Calculated properties

| Compound | Case | Theory | Remark | Result |
|---|---|---|---|---|
| bare tetragonal SrTiO3(001), SrO-ended | ordered monolayer of the amine C6H7N (R-NH2 → RNH2*, R = phenyl), 4.95 molecules per nm², 3 per cell | optB88-vdW on rev-vdW-DF2 geometries | this kind of calculation missed its lab check; such changes were mostly too negative; protons moved, so the layer isn't quite the equation's product | change in work function after coating, taken as the vacuum-level step with band bending neglected 1.61 eV |
| bare NiAl(110) | ordered monolayer of the sulfonic acid C18H38O3S (R-SO3H → RSO3* + ½ H2, R = octadecyl), 3.46 molecules per nm², 2 per cell | optB88-vdW on rev-vdW-DF2 geometries | this kind of calculation missed its lab check; such changes were mostly too negative; noisy by about 0.05 eV | change in work function after coating (Δφ) -0.64 eV |
| adsorbate-free RuAl(110) | ordered monolayer of the thiol C11H24S (R-SH → RS* + ½ H2, R = undecyl), surface density 5.32 molecules per nm², 2 in each cell | rev-vdW-DF2 | this kind of calculation missed its lab check; r2SCAN+rVV10's magnetism here may be an artefact; such changes were mostly too negative | change in work function after coating (Δφ) -1.46 eV |
| pristine (010) surface of β-Ga2O3 | ordered monolayer of the thiol C6H6S (R-SH → RS* + H*, R = phenyl, H* on a surface anion), surface density 1.46 molecules per nm², 1 in each cell | rev-vdW-DF2 | this kind of calculation missed its lab check; such changes were mostly too negative | change in work function after coating, taken as the vacuum-level step with band bending neglected -1.12 eV |
| bare wurtzite ZnO(10-10) | ordered monolayer of the carboxylic acid C13H23F3O2 (R-COOH → RCOO* + H*, R = 12,12,12-trifluorododecyl, H* on a surface anion), surface density 2.98 molecules per nm², 1 in each cell | rev-vdW-DF2 | this kind of calculation missed its lab check; such changes were mostly too negative | change in work function after coating, taken as the vacuum-level step with band bending neglected -0.17 eV |
| (111) face of bare rhodium | ordered monolayer of the phosphonic acid C12H11O3P (R-PO(OH)2 → RPO3H* + ½ H2, R = biphenyl-4-yl), surface density 3.22 molecules per nm², 1 in each cell | BEEF-vdW on rev-vdW-DF2 geometries | this kind of calculation missed its lab check; such changes were mostly too negative | change in work function after coating (Δφ) -1.17 eV |
| adsorbate-free RuO2(110) | ordered monolayer of the thiol C4H10S (R-SH → RS* + H*, R = butyl, H* on a surface anion), surface density 5.1 molecules per nm², 2 in each cell | BEEF-vdW on rev-vdW-DF2 geometries | this kind of calculation missed its lab check; r2SCAN+rVV10's magnetism here may be an artefact; such changes were mostly too negative; without spin, though the layer may be magnetic | change in work function after coating (Δφ) -2.15 eV |
| Si(111), with one OH on each top Si atom | ordered monolayer of the silanetriol C18H40O3Si (O-H* + R-Si(OH)3 → O-Si(OH)2R* + H2O, R = octadecyl), surface density 3.13 molecules per nm², 2 in each cell | r2SCAN+rVV10 on rev-vdW-DF2 geometries | this kind of calculation missed its lab check; such changes were mostly too negative; the silanes aren't cross-linked | change in work function after coating, taken as the vacuum-level step with band bending neglected 0.04 eV |
| pristine (001) surface of β-Mo2N | ordered monolayer of the phosphonic acid C8H19O3P (R-PO(OH)2 → RPO3H* + ½ H2, R = octyl), surface density 3.69 molecules per nm², 2 in each cell | optB88-vdW on rev-vdW-DF2 geometries | this kind of calculation missed its lab check; r2SCAN+rVV10's magnetism here may be an artefact; such changes were mostly too negative; noisy by about 0.05 eV; protons moved, so the layer isn't quite the equation's product | change in work function after coating (Δφ) -1.14 eV |
| (111) face of bare nickel | ordered monolayer of the phosphonic acid C12H27O3P (R-PO(OH)2 → RPO3H* + ½ H2, R = dodecyl), surface density 4.81 molecules per nm², 1 in each cell | optB88-vdW on rev-vdW-DF2 geometries | this kind of calculation missed its lab check; such changes were mostly too negative; noisy by about 0.05 eV | change in work function after coating (Δφ) -1.25 eV |
| clean (001) surface of tetragonal, β-Mo2N-structured W2N | ordered monolayer of the thiol C4H10S (R-SH → RS* + ½ H2, R = butyl), surface density 3.64 molecules per nm², 2 in each cell | BEEF-vdW on rev-vdW-DF2 geometries | this kind of calculation missed its lab check; such changes were mostly too negative | change in work function after coating (Δφ) -0.77 eV |
| adsorbate-free AlN(10-10) | ordered monolayer of the sulfonic acid C4H10O3S (R-SO3H → RSO3* + H*, R = butyl, H* on a surface anion), surface density 4.32 molecules per nm², 2 in each cell | rev-vdW-DF2 | this kind of calculation missed its lab check; such changes were mostly too negative | change in work function after coating, taken as the vacuum-level step with band bending neglected -0.25 eV |
| (110) face of bare niobium | ordered monolayer of the carboxylic acid C9H18O2 (R-COOH → RCOO* + ½ H2, R = octyl), surface density 3.72 molecules per nm², 2 in each cell | BEEF-vdW on rev-vdW-DF2 geometries | this kind of calculation missed its lab check; such changes were mostly too negative; a carboxylate has bent over, and binds through its carbon too | change in work function after coating (Δφ) -0.89 eV |
| pristine (110) surface of rutile GeO2 | ordered monolayer of the carboxylic acid C5H10O2 (R-COOH → RCOO* + H*, R = butyl, H* on a surface anion), surface density 4.2 molecules per nm², 3 in each cell | BEEF-vdW on rev-vdW-DF2 geometries | this kind of calculation missed its lab check; sensitive to the slab's thickness; such changes were mostly too negative; protons moved, so the layer isn't quite the equation's product | change in work function after coating, taken as the vacuum-level step with band bending neglected -2.48 eV |
| bare monoclinic ZrO2(001) | ordered monolayer of the amine C6H7N (R-NH2 → RNH2*, R = phenyl), 3.73 molecules per nm², 1 per cell | BEEF-vdW on rev-vdW-DF2 geometries | this kind of calculation missed its lab check; such changes were mostly too negative; the surface may rebuild to a lower form | change in work function after coating, taken as the vacuum-level step with band bending neglected -1.66 eV |
| clean α-Al2O3(1-102) surface | ordered monolayer of C6H6O (R-OH → RO* + H*, R = phenyl, H* on a surface anion), surface density 2.74 molecules per nm², 2 in each cell | BEEF-vdW on rev-vdW-DF2 geometries | this kind of calculation missed its lab check; such changes were mostly too negative | change in work function after coating, taken as the vacuum-level step with band bending neglected -0.31 eV |